When trigonal TiSi2C3 (P3m1, trigonal) is calculated with RPA@PBEsol (remark: doubtful: it includes the strain energy of another functional's geometry), the heat of formation is -0.17 eV atom⁻¹.

We ran PET-MAD-S 1.6 (machine-learned potential) on Zr3Ti6C2N (C2/m) and found that its heat of formation is -0.74 eV atom⁻¹.

We ran DFT-r2SCAN on LN-type zinc metastannate and found that its heat of formation is -1.74 eV atom⁻¹.

When monoclinic HfPtS3Se (Cm, monoclinic) is calculated with r2SCAN+D3(BJ), the heat of formation is -1.18 eV atom⁻¹.

When Sc4Zn3CuSn4 (Imm2) is calculated with DFT-PBEsol, the heat of formation is -0.50 eV atom⁻¹.

We ran DFT-r2SCAN on cubic TaRhCo4 (F-43m, cubic) (remark: doubtful) and found that its heat of formation is -0.19 eV atom⁻¹.

We ran vdW-DF3-opt2 on Rh3Al (P4/mbm) and found that its heat of formation is -0.47 eV atom⁻¹.

We ran DFT-HSE06 on La2PtPb3 (Imm2) and found that its heat of formation is -0.61 eV atom⁻¹.